Calculated properties

## rhombohedral InAgSe₂ (#166), Ag-site Mg, substituted fraction x = 1/7
r²SCAN results
cell length a: 3.972 Å
c: 19.78 Å
mean distance between the dopant and its 6 nearest neighbours: 2.794 Å
relative change in volume per atom: -0.157 %

## trigonal Ni₂YCaAs₂ (#164), Ca-site Zr, substituted fraction x = 1/4
r²SCAN results
cell length a: 4.013 Å
c: 7.772 Å
mean distance between the dopant and its 12 nearest neighbours: 2.996 Å
relative change in volume per atom: -3.371 %